Simulation summary

We ran rev-vdW-DF2//r²SCAN+rVV10 on the reaction OH* + N2H4 → NHNH2* + H2O (surface group's replacement) on amorphous InGaZnO4 with 6.9 OH per nm² (1.16 nm² cell) (remark: not checked against measurements; a higher saddle may lie on the way; one patch of a glass that a learned potential made; the barrier may be largely the molecule's release from another site) and found that its intrinsic activation energy (adsorbed state to transition state) is 0.94 eV, its saddle-point energy relative to the reactant asymptote is -0.28 eV, its backward activation energy from the adsorbed product complex is 0.78 eV and its overall barrier height including desorption, max(E_j − E_i) over all states i and later states j is 1.02 eV.

We ran r²SCAN-D4//ωB97X-D3(BJ) on the gas-phase dissociative electron attachment e⁻ + MgEt(OH) → MgEt + OH⁻ (remark: not checked against measurements) and found that its thermochemical reaction threshold ΔE(0 K) is 2.89 eV.

When gaseous TaI (name: tantalum monoiodide) is calculated with B2GP-PLYP-D3(BJ)//ωB97X-D3(BJ) (remark: the singlet is spin-contaminated, so the true gap may differ much; a ground state's spin is unsure), the relative electronic energy of the singlet (quintet = 0) is 0.25 eV.

We ran r²SCAN+rVV10//rev-vdW-DF2 on RuO(C6H6)(a) → Ru(C6H6)(a) + O(a) on the Ru(0001) facet (remark: the same calculation in rev-vdW-DF2 missed its lab check) and found that its energy barrier for the surface reaction from the adsorbed initial state is 0.35 eV.

When a free-standing (100) film of 6 cation layers cut from polar orthorhombic (Pca21) Hf0.5Zr0.5O2 (polar axis c, Hf and Zr in alternate planes, at -3% biaxial strain, bare) is calculated with one-shot HSE06 on r²SCAN+rVV10 orbitals and geometries (remark: not checked against measurements; the k-mesh can miss a band edge), the depth of the bulk conduction band minimum below the vacuum level of the positive polar face is 2.96 eV and the electron affinity (EA) based on the bulk conduction band edge, on the face with negative polarisation charge is 3.14 eV.

We ran transition-state theory on HSE06-D3(BJ)//r²SCAN+rVV10 on bis(ethylbenzene)molybdenum adsorbed on a full inhibitor layer of acetylacetone (enol) (bound by Hacac + NH2* → C5H7O2* + NH3; 3.4 per nm²) on amorphous Si3N4 with 4.3 NH2 and 4.3 NH per nm² (1.16 nm² cell, gas at 10 Pa) (remark: not checked against measurements; one patch of a glass that a learned potential made; the slab has a lower form; with estimated vibrations) and found that its log10 of the equilibrium fractional coverage by the intact molecule at 250 °C, ignoring reactions is -7.4.

We ran DFT-PBEsol on Co at the Σ11 (113)[1-10] symmetric tilt grain boundary in fcc Rh (substituting for Rh, 2.78 solute atoms per nm²) and found that its magnetic moment of the Co solute is 1.67 μ_B.

When electron-impact ion-pair formation from gas-phase CH3CO yielding CO⁺ and CH3⁻ (parent molecule: acetyl radical) is calculated with B2GP-PLYP-D3(BJ)//ωB97X-D3(BJ) (remark: not checked against measurements), the thermochemical reaction threshold ΔE(0 K) is 14.54 eV.

We ran r²SCAN+rVV10 on boron-doped zinc blende GaN, 25 at.% on the cation sublattice (no applied stress, one SQS realization with cell contents Ga36B12N48) and found that its average volume per cation is 19.57 Å³.

When a recoiling O atom in HfO2 (monoclinic baddeleyite structure, axes a < b < c, β = 99°, bonded to 3 Hf, 192-atom cell at 0 K, kicked along [-1 -0.35 0.36], 68° from pointing at a bonded neighbour, on a line that passes 0.8 Å from the Hf atom 3.5 Å ahead, one trajectory after a recoil of 35.7 eV) is calculated with r²SCAN molecular dynamics, the PKA kinetic energy at t = 2.71 fs is 34.30 eV, the PKA kinetic energy at t = 3.8 fs is 33.22 eV, the PKA kinetic energy at t = 5.46 fs is 31.37 eV, the PKA kinetic energy at t = 8.33 fs is 27.61 eV, the PKA kinetic energy at t = 12.68 fs is 14.30 eV and the PKA kinetic energy at t = 18.58 fs is 13.79 eV.

When the reaction Ta(N(CH3)2)5(NH2)* → Ta(N(CH3)2)5* + NH2* on N-terminated ε-TaN(10-11) is calculated with r²SCAN+rVV10//rev-vdW-DF2 (remark: this method puts whole depositions too far uphill), the reaction energy for separately adsorbed reactants and products is -1.35 eV.

We ran LDA on r²SCAN+rVV10 geometries on (001)-oriented polar orthorhombic Hf0.5Zr0.5O2 (space group Pca2_1) between short-circuited (110)-oriented tungsten electrodes (8 cation layers thick, ordered alloy under -2% biaxial strain, bcc W strained to match the film, abrupt interfaces, single domain, polarization relative to cubic fluorite) (remark: the same calculation in r2SCAN+rVV10 missed its lab check; includes any change in the interface's bonding) and found that its change in electron Schottky barrier height on polarization reversal (P away from minus toward the electrode) is -0.20 eV.